DFT results

formula	symmetry	case	theory	result
orthorhombic Au3Ag2In2Sn2	Imm2	(100) plane strained biaxially by -0.75%	SevenNet-0 (machine-learned potential)	elastic strain energy 0.248 meV per atom; mean biaxial stress (tension positive) -0.231 GPa
monoclinic PdAu4	C2/m	+3% (010) biaxial strain, out-of-plane dimension fixed	EAM (force field)	elastic strain energy 30.84 meV per atom; mean biaxial stress (tension positive) 9.116 GPa
cubic AlB3P4	P-43m	+1.5% [111] uniaxial strain	DFT (PBE)	elastic strain energy 2.626 meV per atom; uniaxial stress σ (positive in tension) 3.987 GPa
rhombohedral Mn3Fe3GaSi	R3m	+1% [0001] uniaxial strain	MACE-MPA-0 (machine-learned potential)	elastic strain energy 1.053 meV per atom; uniaxial stress σ (positive in tension) 2.855 GPa
orthorhombic Mo3Ru5	Pmm2	(001) plane strained biaxially by -1.5%	PET-OMat-S (machine-learned potential)	elastic strain energy 9.463 meV per atom; mean biaxial stress (tension positive) -6.862 GPa
monoclinic K2TaNbO6	Pm	+3% [001] uniaxial strain	DFT (PBEsol)	elastic strain energy 4.208 meV per atom; uniaxial stress σ (positive in tension) 3.397 GPa
rhombohedral Ag2TaNbO6	R3	+4.5% (0001) biaxial strain, out-of-plane dimension fixed	DFT (PBEsol)	elastic strain energy 45.97 meV per atom; mean biaxial stress (tension positive) 12.11 GPa
CaGa4O7	C2/c	-2% biaxial strain in the (001) plane	DFT (PBE)	elastic strain energy 6.371 meV per atom; mean biaxial stress (tension positive) -3.745 GPa